First-principles data

Within Meep, on r2SCAN, orthorhombic Rh2PrH7 (#65) is found to have an extinction ratio of the wire-grid polariser at a wavelength of 365 nm of 17.2 dB and an optical transmission through the wire-grid polarizer (WGP) at 365 nm of 66 %.